Computed values

Within GGA-PBEsol, a substitutional Cl impurity at the O site (site 1 of 2) in Mn2FeMoO6 [R3] (substitution level 1/24) (remark: doubtful) is found to have an electronic density of states near the Fermi level (within about 0.4 eV) of 0.577 states/eV per atom, a spin polarisation of the electronic states near the Fermi level of -36.39 %, a M<sub>tot</sub> per cell of 40.43 μB and a maximum spin magnetic moment on a single atom of 3.664 μB.